Calculated properties

Q: What does r²SCAN+rVV10 give for trigonal Ni-Pt-Bi compound Ni2PtBi6 (P-31m, no. 162)?
A: The number of 3d electrons per nickel atom in filled states is 8.9, the nickel 3d band centre (filled states only, Fermi level at zero) is -2.07 eV, the number of 5d electrons per platinum atom in filled states is 9.0, the platinum 5d band centre (filled states only, Fermi level at zero) is -3.50 eV, the number of 6s electrons per bismuth atom in filled states is 1.8 and the bismuth 6s band centre (filled states only, Fermi level at zero) is -10.98 eV.

Task: estimate the r2SCAN meta-GGA result for orthorhombic La-Ag-Al compound LaAg3Al2 (Cmcm, no. 63).
Answer: number of 3p electrons per aluminum atom in filled states 2.6 and aluminum 3p band centre (filled states only, Fermi level at zero) -3.05 eV

Task: estimate the r2SCAN meta-GGA result for tetragonal Mg-Ni-Pd compound Mg3NiPd12 (P4/mmm, no. 123).
Answer: number of 3d electrons per nickel atom in filled states 8.7, nickel 3d band centre (filled states only, Fermi level at zero) -1.93 eV, number of 4d electrons per palladium atom in filled states 9.4 and palladium 4d band centre (filled states only, Fermi level at zero) -2.64 eV

Task: estimate the r²SCAN+rVV10 result for BaPtSb2 (Cmcm).
Answer: number of 5p electrons per antimony atom in filled states 3.7 and antimony 5p band centre (filled states only, Fermi level at zero) -3.24 eV

Q: What does r2SCAN meta-GGA give for hexagonal zirconium cobalt phosphide (Zr2CoP2) (P6_3/mmc, no. 194)?
A: The number of 4d electrons per zirconium atom in filled states is 3.2, the zirconium 4d band centre (filled states only, Fermi level at zero) is -3.12 eV, the number of 3d electrons per cobalt atom in filled states is 7.9, the cobalt 3d band centre (filled states only, Fermi level at zero) is -2.15 eV, the number of 3p electrons per phosphorus atom in filled states is 3.8 and the phosphorus 3p band centre (filled states only, Fermi level at zero) is -4.38 eV.

Task: estimate the r2SCAN meta-GGA result for trigonal Li-Rh-Al compound Li3Rh2Al4 (P-3m1, no. 164).
Answer: number of 4d electrons per rhodium atom in filled states 8.6, rhodium 4d band centre (filled states only, Fermi level at zero) -2.81 eV, number of 3p electrons per aluminum atom in filled states 2.3 and aluminum 3p band centre (filled states only, Fermi level at zero) -3.23 eV

Q: What does r²SCAN+U give for cubic copper palladium oxide (CuPd2O4) (Fd-3m, no. 227)?
A: The number of 3d electrons per copper atom in filled states is 9.6, the copper 3d band centre (filled states only, Fermi level at zero) is -2.42 eV, the number of 4d electrons per palladium atom in filled states is 8.1, the palladium 4d band centre (filled states only, Fermi level at zero) is -4.61 eV, the number of 2p electrons per oxygen atom in filled states is 4.9 and the oxygen 2p band centre (filled states only, Fermi level at zero) is -5.49 eV.

Q: What does r2SCAN meta-GGA give for cubic yttrium rhodium phosphide (Y4Rh7P6) (Im-3m, no. 229)?
A: The number of 4d electrons per yttrium atom in filled states is 2.2, the yttrium 4d band centre (filled states only, Fermi level at zero) is -3.81 eV, the number of 4d electrons per rhodium atom in filled states is 8.3, the rhodium 4d band centre (filled states only, Fermi level at zero) is -3.39 eV, the number of 3p electrons per phosphorus atom in filled states is 3.6 and the phosphorus 3p band centre (filled states only, Fermi level at zero) is -4.75 eV.

Q: What does r2SCAN meta-GGA give for rhombohedral sodium strontium rhodium oxide (NaSr3RhO6) (R-3c, no. 167)?
A: The number of 4d electrons per rhodium atom in filled states is 6.7, the rhodium 4d band centre (filled states only, Fermi level at zero) is -4.32 eV, the number of 2p electrons per oxygen atom in filled states is 5.1 and the oxygen 2p band centre (filled states only, Fermi level at zero) is -2.47 eV.

Q: What does r²SCAN+rVV10 give for rhombohedral C21H30AuF6Sb (R3, no. 146)?
A: The number of 5d electrons per gold atom in filled states is 9.3, the centre of gravity of the occupied Au 5d states with respect to the top of the valence band is -2.53 eV, the number of 2p electrons per carbon atom in filled states is 2.9, the centre of gravity of the occupied C 2p states with respect to the top of the valence band is -3.74 eV, the number of 5s electrons per antimony atom in filled states is 0.6 and the centre of gravity of the occupied Sb 5s states with respect to the top of the valence band is -9.31 eV.

Task: estimate the r²SCAN+U result for monoclinic sodium nickel fluoride (Na2Ni3F8) (C2/m, no. 12).
Answer: number of 3d electrons per nickel atom in filled states 8.2, centre of gravity of the occupied Ni 3d states with respect to the top of the valence band -1.64 eV, number of 2p electrons per fluorine atom in filled states 5.7 and centre of gravity of the occupied F 2p states with respect to the top of the valence band -2.93 eV

Task: estimate the r²SCAN+U result for rhombohedral thallium uranium neptunium oxide (Tl2U3NpO12) (R-3m, no. 166).
Answer: number of 5f electrons per uranium atom in filled states 2.4, centre of gravity of the occupied U 5f states with respect to the top of the valence band -2.66 eV, number of 6d electrons per neptunium atom in filled states 1.3, centre of gravity of the occupied Np 6d states with respect to the top of the valence band -3.72 eV, number of 5f electrons per neptunium atom in filled states 3.7 and centre of gravity of the occupied Np 5f states with respect to the top of the valence band -0.74 eV

Q: What does r²SCAN+U give for RbTl2Ni2F7 (I4/mmm)?
A: The number of 4p electrons per rubidium atom in filled states is 6.0, the centre of gravity of the occupied Rb 4p states with respect to the top of the valence band is -8.08 eV, the number of 6s electrons per thallium atom in filled states is 1.8, the centre of gravity of the occupied Tl 6s states with respect to the top of the valence band is -2.22 eV, the number of 6p electrons per thallium atom in filled states is 0.5 and the centre of gravity of the occupied Tl 6p states with respect to the top of the valence band is -3.15 eV.

Q: What does r2SCAN meta-GGA give for orthorhombic cerium yttrium nitride (CeY3N4) (Cmmm, no. 65)?
A: The number of 2p electrons per nitrogen atom in filled states is 4.1 and the nitrogen 2p band centre (filled states only, Fermi level at zero) is -2.99 eV.

Task: estimate the r²SCAN+rVV10 result for monoclinic SnN2Te2 (C2/m, no. 12).
Answer: number of 5s electrons per tin atom in filled states 1.4, tin 5s band centre (filled states only, Fermi level at zero) -7.60 eV, number of 5p electrons per tin atom in filled states 2.3, tin 5p band centre (filled states only, Fermi level at zero) -4.24 eV, number of 2p electrons per nitrogen atom in filled states 3.0 and nitrogen 2p band centre (filled states only, Fermi level at zero) -6.69 eV

Task: estimate the r2SCAN meta-GGA result for monoclinic Tb(SO4)(OH) (P2_1/c, no. 14).
Answer: number of 2p electrons per oxygen atom in filled states 4.9 and centre of gravity of the occupied O 2p states with respect to the top of the valence band -2.71 eV

Q: What does r²SCAN+rVV10 give for monoclinic thallium actinium manganese selenide (TlAcMnSe3) (P2_1/m, no. 11)?
A: The number of 5f electrons per actinium atom in filled states is 0.5, the centre of gravity of the occupied Ac 5f states with respect to the top of the valence band is -2.28 eV, the number of 4p electrons per selenium atom in filled states is 4.7 and the centre of gravity of the occupied Se 4p states with respect to the top of the valence band is -1.98 eV.

Task: estimate the r²SCAN+U result for RaMn(PO4)2 (C2/m).
Answer: number of 3d electrons per manganese atom in filled states 4.7, centre of gravity of the occupied Mn 3d states with respect to the top of the valence band -4.20 eV, number of 3p electrons per phosphorus atom in filled states 1.0, centre of gravity of the occupied P 3p states with respect to the top of the valence band -4.96 eV, number of 2p electrons per oxygen atom in filled states 5.0 and centre of gravity of the occupied O 2p states with respect to the top of the valence band -2.78 eV

Task: estimate the r2SCAN meta-GGA result for monoclinic TlHPO3 (P2_1/c, no. 14).
Answer: number of 3p electrons per phosphorus atom in filled states 1.6, centre of gravity of the occupied P 3p states with respect to the top of the valence band -5.65 eV, number of 2p electrons per oxygen atom in filled states 5.0 and centre of gravity of the occupied O 2p states with respect to the top of the valence band -3.41 eV

Task: estimate the r2SCAN meta-GGA result for orthorhombic terbium iridium germanide (Tb2Ir3Ge5) (Ibam, no. 72).
Answer: number of 5d electrons per terbium atom in filled states 2.2, terbium 5d band centre (filled states only, Fermi level at zero) -2.96 eV, number of 5d electrons per iridium atom in filled states 8.1, iridium 5d band centre (filled states only, Fermi level at zero) -3.36 eV, number of 4s electrons per germanium atom in filled states 1.4 and germanium 4s band centre (filled states only, Fermi level at zero) -9.40 eV

Q: What does r2SCAN meta-GGA give for orthorhombic thallium protactinium neptunium oxide (TlPaNpO6) (Imma, no. 74)?
A: The number of 2p electrons per oxygen atom in filled states is 4.5 and the centre of gravity of the occupied O 2p states with respect to the top of the valence band is -2.39 eV.

Task: estimate the r²SCAN+rVV10 result for trigonal cesium thallium hafnium bromide (CsTlHfBr6) (P-31c, no. 163).
Answer: number of 4p electrons per bromine atom in filled states 5.4 and centre of gravity of the occupied Br 4p states with respect to the top of the valence band -1.44 eV

Task: estimate the r²SCAN+rVV10 result for monoclinic TbAg(C2O4)(SO4)·H2O (C2/m, no. 12).
Answer: number of 2p electrons per carbon atom in filled states 1.9, centre of gravity of the occupied C 2p states with respect to the top of the valence band -7.21 eV, number of 3p electrons per sulfur atom in filled states 1.2, centre of gravity of the occupied S 3p states with respect to the top of the valence band -6.90 eV, number of 2p electrons per oxygen atom in filled states 4.8 and centre of gravity of the occupied O 2p states with respect to the top of the valence band -3.98 eV

Q: What does r2SCAN meta-GGA give for Ta6CoSn2 (P-62m)?
A: The number of 5d electrons per tantalum atom in filled states is 4.1, the tantalum 5d band centre (filled states only, Fermi level at zero) is -2.32 eV, the number of 3d electrons per cobalt atom in filled states is 7.8, the cobalt 3d band centre (filled states only, Fermi level at zero) is -2.62 eV, the number of 5s electrons per tin atom in filled states is 1.2 and the tin 5s band centre (filled states only, Fermi level at zero) is -8.78 eV.